Q: What does DFT (r2SCAN) give for BaAlGe₃ (Fmm2)?
A: The reflectance (450 nm) is 58 %, the reflectance (550 nm) is 53 %, the reflectance (633 nm) is 52 % and the reflectance (650 nm) is 51 %.

Q: What does DFT (r2SCAN) give for ScCo3GeC (P6/mmm)?
A: The reflectance (450 nm) is 50 %, the reflectance (550 nm) is 48 %, the reflectance (633 nm) is 54 % and the reflectance (650 nm) is 54 %.